Crystal & Space group & Method & Result \\
\hline
Nb₂AlC MAX phase & - & r2SCAN meta-GGA & logarithmic mean energy of the phonons that couple in r2SCAN 26.8 meV; London penetration depth without defects in r2SCAN 48 nm; coherence length without defects in r2SCAN 4264 nm; product of λ and the phonons' mean square energy in r2SCAN 500 meV² \\
MgPd₂ & Pnma & r2SCAN meta-GGA & logarithmic mean energy of the phonons that couple in r2SCAN 13.5 meV; product of λ and the phonons' mean square energy in r2SCAN 28 meV² \\
Pd₈Pb & I4/mmm & r2SCAN meta-GGA & logarithmic mean energy of the phonons that couple in r2SCAN 10.9 meV; product of λ and the phonons' mean square energy in r2SCAN 48 meV² \\
Pr₂IrPt₃ & R3̄m & r2SCAN meta-GGA & logarithmic mean energy of the phonons that couple in r2SCAN 10.4 meV; London penetration depth without defects in r2SCAN 60 nm; coherence length without defects in r2SCAN 116 nm; spread of the superconducting gap over the Fermi surface in r2SCAN 45 %; product of λ and the phonons' mean square energy in r2SCAN 93 meV² \\